Computed values

two-layer pseudowollastonite (CaSiO3) (C2/c) / r2SCAN / r.m.s. amplitude of vibration of oxygen parallel to the a axis at 298 K: 0.102 angstrom / root mean square displacement (RMSD) of O along the crystallographic b axis at 298 K: 0.104 angstrom / root-mean-square displacement of oxygen along the c axis at 298 K: 0.096 angstrom